Formula	Space group	Method	Result
Ca3Th5P4	R-3m	r²SCAN	density ρ 6.17 g/cm^3; cohesive energy 5.19 eV per atom
Be3WN4	P63mc	r²SCAN	computed electronic band gap 3.53 eV
WCoB	Pnma	r²SCAN	fraction of incident solar radiation absorbed by a flat surface 40 %; localized surface plasmon resonance quality factor −ε_1/ε_2 at 633 nm 0.00; R at 633 nm 59 %; polarization contrast in reflectance at 633 nm 5 points; ratio of the second-largest to the largest principal plasma energy 0.75
Li2ZnF4	Cmmm	rev-vdW-DF2	volume 10.6 Å3/atom
KSbP2Se6	P21	r²SCAN	ion-clamped dielectric constant 7.46
TaO2F	Cc	r²SCAN, of the electrons alone, at long wavelengths	optical index n 1.989; birefringence 0.353
CaAu2	Fd-3m	r²SCAN	magnetization M 0.00 μ_B/atom
SbS3F5	C2	r²SCAN	computed electronic band gap 0.63 eV